Formula & Case & Theory & Remark & n$_s$(defect) − n$_s$(no defect) within the same atom's sphere \\
\hline
amorphous InGaZnO4 & In atom (with a share of the trapped electrons; neighbours O at 2.07, 2.18 and 2.38 Å; nearest metal Ga at 2.81 Å; 4.03 Å from the defect) at an O vacancy holding one H (charge -1; as H on metal; the missing O was bonded to 3 In and 1 Zn; nearest metals In at 2.1 Å, Zn at 2.3 Å, In at 2.5 Å, In at 2.8 Å and Ga at 3.0 Å) & DFT-r2SCAN & a learned potential made the glass; it may ionize in a larger cell; metals trap two of the electrons, and in HSE06 such forms are almost never as stable as charge +1; includes a lasting rearrangement of the glass & 0.32 \\